DFT results

Crystal  Space group  Theory  Result
CsMnIO6  #149  r2SCAN  in-plane (ab) electron effective mass 1.9 mₑ; electron m* (∥ c) 22 mₑ
CH3I  #62  r²SCAN+rVV10  electron m* (∥ c) 0.52 mₑ; electron effective mass me* along the b direction 1.2 mₑ; electron effective mass along the a axis 1.9 mₑ